tetragonal Co3Ni2Si5 (space group No. 123) was studied in DFT (PBEsol), where its volume equals 10.6 Å³ per atom. a (010)-oriented orthorhombic Ba3MgGe2 surface (space group No. 72) (15.3 Å thick film) was studied in SevenNet-0+D3(BJ) (machine-learned potential), where its surface energy equals 0.31 J/m². In the lab, KBr (Fm-3m) shows an ionisation energy of 8.37 eV (photoelectric threshold). a (001)-oriented rock-salt KBr surface (space group No. 225) (9.8 Å thick film) was studied in WC, where its ionization energy equals 5.99 eV. Within N12, the (110) surface of YAlO3 (space group Pmc21) (11.8 Å film) is found to have an ionization energy of 5.85 eV. The (110) surface of Sc5As4Se (space group I4/m) (18.1 Å film) was studied in HSE06 hybrid DFT, where its work function equals 3.63 eV. Within r2SCAN+D3(BJ)-ATM, a (100)-oriented monoclinic Cu2HfS3 surface (space group No. 11) (18.1 Å thick film) is found to have a computed band gap of 0.69 eV. Within HSE06 hybrid DFT, monoclinic Sc2Mn2Ga2C (space group No. 12) (remark: doubtful: it includes the strain energy of another functional's geometry) is found to have a formation energy of 0.03 eV per atom. Ni2Pt2TiSi3 (space group P2) was studied in HSE03 (remark: doubtful: it includes the strain energy of another functional's geometry), where its energy of mixing from Ni4TiSi3 and Pt4TiSi3 in the Cmm2 structure equals 24.30 meV/atom. Within r2SCAN+SOC, a (001)-oriented orthorhombic MgLa2 surface (space group No. 63) (14.3 Å thick film) (remark: doubtful: the cells may differ in a second way, such as a distortion that only some of them made, so their differences needn't come from the stated change) is found to have a density of states within about 0.2 eV of the Fermi level of 1.142 states/eV per atom. A neutral Tl vacancy in Fr2TlTaO4 (space group Imm2) (32-atom cell) was studied in SCAN+rVV10, where its net spin moment of the cell equals 1 μB and its largest spin moment on one atom equals 0.308 μB. Within HISS, a (110)-oriented tetragonal Ca4YIn5 surface (space group No. 123) (5.4 Å thick film) is found to have a work function of 3.29 eV. Within r2SCAN meta-GGA, a (110)-oriented tetragonal BeGeSb2 surface (space group No. 122) (8.2 Å thick film) is found to have an electron affinity of 4.71 eV.